First-principles data

| crystal | case | functional | remark | enthalpy at 298 K relative to the separated reactants [kJ/mol] |
|---|---|---|---|---|
| RhCl(CO)2···GeH3 pre-reaction complex for gas-phase abstraction leading to Rh(CO)2 + GeH3Cl | total electron spin 1/2 | r²SCAN-D4//ωB97X-D3(BJ) | not checked against measurements | -148.0 |
| reactant complex of the gas-phase oxidative addition TaHCp2 + N2H4 → TaH(NH2)2Cp2 | triplet state | r²SCAN-D4//ωB97X-D3(BJ) | not checked against measurements; strong spin-orbit coupling is left out | -18.3 |
| reactant complex of the gas-phase ligand exchange TaH3Cp2 + AlCl3 → TaH2Cp2Cl + AlHCl2 | S = 0 | PW6B95-D3(BJ)//ωB97X-D3(BJ) | not checked against measurements | -139.8 |
| the reactant complex of the gas-phase abstraction Pt(CH3)3Cp + Cl → Pt(CH2)(CH3)2Cp + HCl | doublet | PW6B95-D3(BJ)//ωB97X-D3(BJ) | not checked against measurements | -110.5 |
| the reactant complex of the gas-phase ligand exchange MoOF4 + Al(C2H5)3 → MoO(C2H5)F3 + Al(C2H5)2F | singlet | PBE0-D3(BJ)//ωB97X-D3(BJ) | not checked against measurements | -35.1 |
| the reactant complex of the gas-phase abstraction Ta(CH3O)5 + CH3 → Ta(CH3O)4(HCHO) + CH4 | doublet | r²SCAN-D4//ωB97X-D3(BJ) | not checked against measurements | -6.4 |
| intermediate of the gas-phase ligand exchange Ni(acac)2 + SiH3N(CH3)2 → Ni(N(CH3)2)(acac) + SiH3OC(CH3)(CHC(CH3)(O)) | triplet, with both the old and the new bonds; acac: acetylacetonate | PBE0-D3(BJ)//ωB97X-D3(BJ) | not checked against measurements; a ground state's spin is unsure | -13.2 |
| initial complex formed between Ta(CH3)2(OH)Cl2 and H2O in the gas phase before protolytic cleavage to Ta(CH3)(OH)2Cl2 and CH4 | S = 0 | PBE0-D3(BJ)//ωB97X-D3(BJ) | not checked against measurements | -23.7 |
| reactant complex of the gas-phase oxygen transfer Mo(EtCp)2 + N2O → MoO(EtCp)2 + N2 | triplet state | r²SCAN-D4//ωB97X-D3(BJ) | not checked against measurements | -7.8 |
| the product complex of the gas-phase protolysis Ru(dmpd)2 + CH3OH → Ru(CH3O)(dmpd) + Hdmpd | singlet; Hdmpd: 2,4-dimethyl-1,3-pentadiene, dmpd: 2,4-dimethylpentadienyl | ωB97M-V//ωB97X-D3(BJ) | not checked against measurements | 45.9 |
| the product complex of the gas-phase ligand exchange V(N(CH3)2)4 + SiH2Cl2 → V(N(CH3)2)3Cl + SiH2ClN(CH3)2 | doublet | PW6B95-D3(BJ)//ωB97X-D3(BJ) | not checked against measurements | -82.6 |
| encounter complex for gas-phase conversion of PtH3F3 and AlH3 into PtH4F2 and AlH2F by ligand exchange | triplet state | r²SCAN-D4//ωB97X-D3(BJ) | not checked against measurements; a species has a lower, rearranged form; strong spin-orbit coupling is left out | -551.0 |